*Mo(C2H5)F4 + *H → *MoF4 + *C2H6 on Mo(110) | r²SCAN+rVV10//rev-vdW-DF2 (remark: this method puts whole depositions too far uphill) | ΔE of reaction with adsorbates at infinite separation 0.08 eV
amorphous Si3N4 with 4.3 NH2 and 4.3 NH per nm², reaction N-H* + HfCp2Me2 → N-Hf(C5H5)2Me* + CH4 (HfCp2Me2 = bis(cyclopentadienyl)dimethylhafnium), 1.16 nm² cell | ωB97M-V//r²SCAN+rVV10 (remark: not checked against measurements; its edge-sharing tetrahedra may be unusually reactive; one patch of a glass that a learned potential made; the slab has a lower form) | reaction energy from the separated reactants to the adsorbed products -2.10 eV | ΔE_rxn (separated reactants → separated products) -1.87 eV | gaseous product desorption energy 0.22 eV
amorphous SiO2 with 4.1 Si-CH3 per nm², etch step (*O)3Si(CH3) + HF(g) → (*O)2SiF(CH3) + *OH (HF breaking the Si-O back bond), at the Si that starts bonded to O at 1.61, O at 1.64, O at 1.66 and C at 1.84 Å, whose 1.66 Å bond breaks, 1.45 nm² cell | RPBE//r²SCAN+rVV10 (remark: not checked against measurements; may include the release of crowding strain; one patch of a glass that a learned potential made; one site of one small amorphous model) | ΔE_rxn from isolated reactants to product -1.70 eV
the reaction Ru(CH2CHCHCH2)(PhEt)* + O* → Ru(PhEt)* + CH2CHCHCH2O* on Ru(0001), PhEt: ethylbenzene | rev-vdW-DF2 (remark: this method puts whole depositions too far uphill) | ΔE of reaction with adsorbates at infinite separation 0.18 eV
surface reaction CH2C(O)CHC(CH2)O* → CH2CCHC(CH2)O* + O* on the Si-terminated PtSi(011) surface (axes b < a < c) | optB88-vdW//rev-vdW-DF2 (remark: not checked against measurements; the surface itself rearranges) | ΔE of reaction with adsorbates at infinite separation 0.33 eV
the reaction Al(CH3CH(CH2)CH3)2Cl* → Al(CH3CH(CH2)CH3)Cl* + CH3CH(CH2)CH3* on Al/Ir-terminated IrAl(110) | optB88-vdW//rev-vdW-DF2 (remark: this method puts whole depositions too far uphill; an adsorbate has partly split) | ΔE of reaction with adsorbates at infinite separation -0.30 eV
the reaction CH3CH(CH3)NC(CH3)NC(CH2)CH3* + O* → CH3CH(CH3)NC(CH3)NC(CH2)CH2* + OH* on Cu(111) | RPBE//rev-vdW-DF2 (remark: not checked against measurements) | ΔE of reaction with adsorbates at infinite separation -0.03 eV
CH2NCH2(ads) → CH2NCH(ads) + H(ads) on Ni-terminated δ-Ni2Si(100) (axes b < a < c) | rev-vdW-DF2 (remark: not checked against measurements) | ΔE of reaction with adsorbates at infinite separation 0.42 eV
amorphous hydrogenated silicon carbonitride (a-SiCN:H) containing 39 at.% hydrogen (Si36N22C28H54 model), reaction Si-H + CH3OH → Si-OCH3 + H2 of one molecule with one Si-H bond, at one 1.49 Å bond picked for a low product, with the attacked Si bonded to 1 H, 1 N and 2 C, and the leaving H to 1 Si | rev-vdW-DF2 on r²SCAN+rVV10 geometries (remark: the same calculation in r2SCAN+rVV10 missed its lab check on reaction energies; the glass is a bond-switching model) | energy change on reaction (starting from the free gas and the empty glass, by-product lost to the gas phase, negative if energetically favoured) -1.21 eV
fluorinated alpha-Al2O3(0001), 15.3 F/nm², ligand transfer F* + Al(CH3)3 → CH3* + AlF(CH3)2, which hands CH3 to a top Al atom (originally bonded to 3 O and 3 F), surface unit cell of 1.37 nm² | r²SCAN+rVV10 (remark: not checked against measurements; a surface atom is also pulled from its site; the product has a lower form) | ΔE_rxn (separated reactants → separated products) 2.19 eV | energy change on desorption of the gaseous product 1.84 eV
amorphous silicon oxycarbide with 9% C and no H (modelled as Si42C10O64), reaction Si-O + H2 → Si-H + H-O of one molecule with one Si-O bond, lowest found in a search over such bonds | r²SCAN on r²SCAN+rVV10 geometries (remark: the same calculation in r2SCAN+rVV10 missed its lab check on reaction energies; the glass is a bond-switching model) | reaction energy ΔE referenced to the isolated molecule and the bare glass, negative if favorable -0.37 eV
W(110) (clean surface), reaction AlCl3 → AlCl2* + Cl* at a full inhibitor layer of (dimethylamino)trimethylsilane (bound by SiMe3(NMe2) → SiC5H14N* + ½ H2; 2.0 per nm²), 1.48 nm² surface unit cell | r²SCAN+rVV10 (remark: not checked against measurements; other bonds change too; the inhibitors move aside, over an unknown barrier) | reaction energy from the separated reactants to the adsorbed products -2.43 eV
Ge(001)-(2×1) with all other surface sites capped by H, reaction GeCl2(g) → GeCl2* (addition to dangling bonds; the Ge atom bridges the two sites) at the two atoms of one dimer (bare Ge and bare Ge), surface cell area 2.56 nm² | RPBE//r²SCAN+rVV10 (remark: not checked against measurements) | energy of reaction, from isolated reactants to product -0.49 eV
the reaction CH3CCCCH3* → CH3CC* + CH3C* on Al-terminated RuAl(100) | RPBE//rev-vdW-DF2 (remark: not checked against measurements) | ΔE of reaction with adsorbates at infinite separation 1.25 eV
the reaction H2O* + I* → HI* + OH* on Al-terminated Al3Ta(110) | r²SCAN+rVV10//rev-vdW-DF2 (remark: not checked against measurements) | ΔE of reaction with adsorbates at infinite separation 0.62 eV
H-covered Ge(001)-2×1, with its top layer of Si, reaction H* + H* → H2(g) (recombinative desorption) with one atom from each of two neighbouring top atoms that aren't dimerised (SiH-H and SiH-H), surface cell area 2.56 nm² | r²SCAN+rVV10 (remark: not checked against measurements) | reaction energy to the separated products 0.25 eV | energy change of reaction up to the adsorbed products 0.25 eV | ΔE_des of the gaseous product 0.01 eV